Computed values

HSE06@PBE gives monoclinic Si2CO6 [C2] a computed band-gap energy of 8.2 eV.